Computed values

| compound | symmetry | system | method | calculated band gap [eV] |
|---|---|---|---|---|
| Sn4GeTe5 | I4 | - | HSEsol | 0.68 |
| iron tetraphosphide | - | (110) film, about 9 Å thick, with Sb for the outermost P | HSE06 | 1.35 |